Computed values

Li₂F in No. 164, fixed Ag₂F cell by AM05 -> D(E) averaged from about 0.2 eV below to about 0.2 eV above EF 0.138 states/eV per atom
VHfB₂ in No. 123 by DFT-PBEsol -> ⟨ρλ⟩ (orientational average) 9.245 10⁻¹⁶ Ω m², ρ0λ within the basal plane 9.339 10⁻¹⁶ Ω m², ρλ figure of merit for c-axis transport 9.065 10⁻¹⁶ Ω m², Poisson's ratio (Hill) 0.251, vL (polycrystal) 6.311 km s⁻¹, transverse acoustic velocity vT in polycrystalline form 3.639 km s⁻¹